Calculated properties

r²SCAN with semicore states gives an O atom (bonded to 1 Ga and 2 Zn at 1.79 to 1.93 Å) in amorphous InGaZnO4 (defect-free, quenched sample 5) (remark: such values missed their lab check; a learned potential made the glass) a ¹⁷O C_Q of 4.04 MHz.